- bare C54-TiSi2(001), surface Ti atom (bonded to 8 Si, and to N of the adsorbate; 0.2 Å above the adsorbate-free surface's top heavy atom; one of 2 alike) beside intact adsorbed SiH2(NEt2)2, coverage 0.64 per nm²: r2SCAN+rVV10 (remark: the thin slab distorts; the surface is metastable, as it has a lower form; partly dissociated, with a bond stretched by over 18%) shortest bond length Ti-Si 2.63 Å, longest bond length Ti-Si 2.87 Å, bond length Ti-N (to the adsorbate) 2.20 Å